When monoclinic ScCuSSe (space group C2/m) is calculated with HSE, the unit-cell edge length a is 14.12 angstrom, the lattice parameter b is 3.789 angstrom, the c lattice constant is 6.613 angstrom, the density is 4.580 g/cc, the nearest-neighbor distance averaged over all atoms is 2.410 angstrom and the conventional-cell β is 115.9 degrees.

When a S-on-N substitution (site 1 of 2) in tetragonal Ti8CN3 (space group P-4m2) (1 out of 6) is calculated with r²SCAN, the unit-cell edge length a is 4.228 angstrom, the c lattice constant is 8.986 angstrom, the doped-site bond distance d_avg, averaged over the 6 nearest neighbours is 2.257 angstrom and the relative change in mean atomic volume is 4.458 %.

When a C-on-O substitution (4-fold site) in MgSiO3 perovskite (1 out of 24) is calculated with HSE, the unit-cell edge length a is 4.935 angstrom, the lattice parameter b is 6.973 angstrom, the c lattice constant is 4.779 angstrom, the doped-site bond distance d_avg, averaged over the 4 nearest neighbours is 2.043 angstrom and the relative change in mean atomic volume is 1.733 %.

We ran r²SCAN on triclinic La4BiAs2Te (space group P-1) and found that its unit-cell edge length a is 9.006 angstrom, its lattice parameter b is 9.022 angstrom, its c lattice constant is 9.033 angstrom, its density is 6.646 g/cc, its nearest-neighbor distance averaged over all atoms is 3.142 angstrom and its average distance d_avg from As to the 6 nearest atoms is 3.147 angstrom.

When an I-on-Cl substitution in cubic Cs2NaBiCl6 (space group Fm-3m) (1 out of 18) is calculated with HSE, the unit-cell edge length a is 11.07 angstrom, the doped-site bond distance d_avg, averaged over the 2 nearest neighbours is 3.063 angstrom and the relative change in mean atomic volume is 2.736 %.

We ran r²SCAN on a Mo-on-Cu substitution in chalcopyrite CuGaSe2 (space group I-42d) (1 out of 8) and found that its unit-cell edge length a is 5.641 angstrom, its c lattice constant is 11.19 angstrom, its doped-site bond distance d_avg, averaged over the 4 nearest neighbours is 2.433 angstrom and its relative change in mean atomic volume is 2.046 %.

When Zr8C3N5 (space group Cm) is calculated with r²SCAN, the unit-cell edge length a is 5.681 angstrom, the lattice parameter b is 3.280 angstrom and the c lattice constant is 21.48 angstrom.

When Pb substituting for Al in CaAuAl2 (space group Cmcm) (1 in 16) is calculated with r²SCAN, the unit-cell edge length a is 4.368 angstrom, the lattice parameter b is 10.51 angstrom, the c lattice constant is 7.105 angstrom, the doped-site bond distance d_avg, averaged over the 12 nearest neighbours is 3.170 angstrom and the relative change in mean atomic volume is 1.465 %.

When a Li-on-Pd substitution in rhombohedral Co2PdNi2 (space group R3m) (dopant: Li, 14.3%) is calculated with GGA-PBEsol, the unit-cell edge length a is 2.518 angstrom, the c lattice constant is 30.75 angstrom, the doped-site bond distance d_avg, averaged over the 12 nearest neighbours is 2.551 angstrom and the relative change in mean atomic volume is -1.349 %.

We ran r²SCAN on hexagonal SrCu3Si2 (space group P63/mmc) and found that its unit-cell edge length a is 4.030 angstrom and its c lattice constant is 14.38 angstrom.

We ran r²SCAN on a Si-on-As substitution (site 3 of 5) in monoclinic In3Al3PAs5 (space group Pm) (1 out of 10) and found that its unit-cell edge length a is 7.112 angstrom, its lattice parameter b is 4.121 angstrom, its c lattice constant is 10.25 angstrom, its doped-site bond distance d_avg, averaged over the 4 nearest neighbours is 2.533 angstrom and its relative change in mean atomic volume is -0.270 %.

When a Sn-on-Al substitution in monoclinic Mg2RhAl4Ge2 (space group C2/m) (1 out of 16) is calculated with GGA-PBEsol, the unit-cell edge length a is 5.780 angstrom, the lattice parameter b is 5.776 angstrom, the c lattice constant is 10.17 angstrom, the doped-site bond distance d_avg, averaged over the 11 nearest neighbours is 2.897 angstrom and the relative change in mean atomic volume is 1.791 %.